DFT results

According to DFT-PBEsol, SnGeSi2O8 (P3) (remark: doubtful) has a hole conductivity effective mass (directional harmonic mean) of 2.981 m₀. According to GLLB-SC, hexagonal MoWS4 (molybdenum tungsten sulfide) (P-6m2) ((0001) biaxial strain, ε = -0.8%) has a hole conductivity effective mass (directional harmonic mean) of 0.791 m₀. At the DFT-r2SCAN level, tetragonal Cs2TiBrI5 (I4mm) (remark: doubtful) shows a hole conductivity effective mass (directional harmonic mean) of 0.883 m₀. According to GLLB-SC, tetragonal ScNbO4 (scandium niobium oxide) (P-4m2) (at 6 GPa) has a hole conductivity effective mass (directional harmonic mean) of 1.462 m₀.